DFT results

Crystal; Space group; Method; Result
Ta5Nb2W; Pbam; r2SCAN meta-GGA; "shortest Ta–Nb bond length 2.79 Å; shortest Ta–W bond length 2.79 Å; distance between nearest tantalum atoms 2.80 Å"
Hf₃Ru₃SiP₂; P-62m, No. 189; r2SCAN meta-GGA; mean interband ε″ (800–2500 nm) 22